HSE06+D3 run on Bi₂Ge₂Te₅ in P-3m1, no. 164 finished: calculated VBM–CBM gap = 0.6 eV
G0W0 with spin-orbit coupling run on strontium bismuth nitride (Sr₅Bi₃N) in I4/mcm, no. 140 finished: calculated VBM–CBM gap = 1.0 eV
HSE06 run on rubidium chromium vanadium oxide (RbCrV₂O₇) in P2/c, no. 13 finished: calculated VBM–CBM gap = 3.1 eV
r²SCAN run on Ba2TmBiO6 in R-3 (remark: 4f levels left out) finished: calculated VBM–CBM gap = 2.6 eV